First-principles data

At the r²SCAN with semicore states level, an O atom (bonded to 3 In at 2.06 to 2.20 Å) in low-density amorphous InGaZnO4 (5.53 g/cm³) (defect-free, melt-quenched sample 1) (remark: such values missed their lab check; a learned potential made the glass) shows a quadrupole coupling C_Q of ¹⁷O of -3.29 MHz.

According to r²SCAN, an O atom (bonded to 3 In and 1 Ga; 3.08 Å from the defect) at an O vacancy holding one H (charge +1; as H on metal; the missing O was bonded to 2 In, 1 Ga and 1 Zn; nearest metals Ga at 2.0 Å, Zn at 2.2 Å, In at 2.4 Å, In at 2.6 Å and In at 2.8 Å) in amorphous InGaZnO_x (In/Ga/Zn molar ratio 4/1/1) (remark: such values missed their lab check; a learned potential made the glass) has a quadrupole coupling C_Q of ¹⁷O of 3.80 MHz and a field-gradient asymmetry η of 0.49.

According to LAK on r²SCAN geometries, an O atom (bonded to 1 In and 2 Ga; 3.83 Å from the defect) at an O vacancy holding two H (charge +2; as one H on metal and a hydroxyl; the missing O was bonded to 3 In; nearest metals In at 1.8 Å, In at 2.2 Å, In at 2.3 Å, In at 3.7 Å and In at 3.7 Å) in amorphous In-Ga mixed oxide with a molar In-to-Ga ratio of 3:1 (remark: such values missed their lab check; a learned potential made the glass) has a quadrupole coupling C_Q of ¹⁷O of 5.38 MHz.

At the HSE06 on r²SCAN geometries level, an O atom (bonded to 2 In, 1 Ga and 1 Zn; 3.84 Å from the defect) at interstitial H (charge -1; as H on metal; nearest metals In at 1.7 Å, In at 2.1 Å, Zn at 2.9 Å, Ga at 3.0 Å and In at 3.1 Å) in amorphous InGaZnO_x (In/Ga/Zn molar ratio 4/2/3) (remark: such values missed their lab check; a learned potential made the glass; usually not the lowest form at this charge) shows a quadrupole coupling C_Q of ¹⁷O of 2.67 MHz.

At the LAK on r²SCAN geometries level, an O atom (bonded to 2 Ga and 1 Zn; to 2 Ga and 2 Zn without the defect; 3.86 Å from the defect) at an O vacancy holding one H (charge +1; as H on metal; the missing O was bonded to 1 In and 2 Zn; nearest metals Zn at 1.8 Å, In at 2.0 Å, Zn at 3.0 Å, Zn at 3.1 Å and Ga at 3.1 Å) in amorphous InGaZnO_x (In/Ga/Zn molar ratio 1/1/4) (remark: such values missed their lab check; a learned potential made the glass) shows a quadrupole coupling C_Q of ¹⁷O of 5.01 MHz.

At the LAK on r²SCAN geometries level, an O atom (bonded to 2 In and 2 Zn at 1.92 to 2.17 Å) in amorphous InGaZnO_x (In/Ga/Zn molar ratio 2/1/1) (defect-free, melt-quenched sample 3) (remark: such values missed their lab check; a learned potential made the glass) shows a quadrupole coupling C_Q of ¹⁷O of 0.75 MHz.